DFT results

ScHSSe (Cmc2₁), +3% biaxial strain in (010), no Poisson relaxation / r2SCAN+D3(BJ) / average electron effective mass: 1.22 m_e
C₄H₉NO₂Se (P1̄), +1% uniaxial deformation along [010] / HSE06+D3(BJ) (remark: doubtful) / average electron effective mass: 1.87 m_e
Sc₂VPO₈ (I4̄m2), under an applied pressure of 6 GPa / vdW-DF3-opt2 / average electron effective mass: 1.49 m_e
ZnAl₄As₄S (R3m), -3.6% biaxial strain in (0001), no Poisson relaxation / r2SCAN / average electron effective mass: 0.33 m_e
Cd₃Zn₂STe₄ (Cm), under an applied pressure of 2 GPa / PBEsol / average electron effective mass: 0.08 m_e
BaSrZr₂O₆ (Imm2), +2% uniaxial deformation along [100] / rSCAN / average electron effective mass: 0.70 m_e
Zn₂Cd₃S₃Te₂ (R3m) / r2SCAN (remark: doubtful: the gap is so narrow that the bands may be inverted) / average electron effective mass: 0.12 m_e
C4H10N4O2 (P-1), at 1 GPa / r2SCAN+D3(BJ) (remark: doubtful: the cells may differ in a second way, such as a distortion that only some of them made, so their differences needn't come from the stated change) / average electron effective mass: 2.28 m_e